Calculated properties

ordered Ta0.5Nb0.5Te2Se2 (No. 3) by PBE (remark: doubtful: it includes the strain energy of another functional's geometry) => mixing enthalpy with respect to P422 TaNbTe8 and P422 TaNbSe8 -3.555 meV atom⁻¹